Calculated properties

tetragonal PbS2Zn in P4/mmm / HSE06 (remark: doubtful: it includes the strain energy of another functional's geometry) / ΔH_mix relative to PbS (Fm-3m) and ZnS (Fm-3m): 225.4 meV per atom